First-principles data

MgV2O4 in I4_1/amd, no. 141, Ta_Mg defect, 1 in every 4 substituted by optB88-vdW (remark: not the ground state; doubtful: it includes the strain energy of another functional's geometry) -> substitution energy 3.68 eV
Ga4Al4TeSe3S4 in P3m1, no. 156 by PET-OMat-S+D3(BJ) (machine-learned potential) -> formation energy -0.68 eV/atom
SiN in Pnnm by DFT-r2SCAN -> volume 12.5 Å³/atom
SrAu10Al2 in P-1, no. 2 by MGGAC -> density of states within about 0.4 eV of the Fermi level 0.269 states/eV per atom
Mg2NiPdO6 in R3 by TM -> formation energy -1.54 eV/atom
Mg6IrPd2 in P-3m1, no. 164, V_Mg^× defect (next to 1 Ir, 3 Mg and 3 Pd), 36-atom host supercell, chemical potentials taken from the elemental phases by AM05 (remark: doubtful: it includes the strain energy of another functional's geometry) -> formation energy 0.69 eV
RbSnCl3 in R-3, no. 148, Tl_Sn defect, doped with 25% thallium by optB88-vdW -> net spin moment of the cell 1 μB, largest spin moment on one atom 0.306 μB
Sc4CSn2 in I4/mmm, no. 139 by DFT-r2SCAN -> volume 21.2 Å³/atom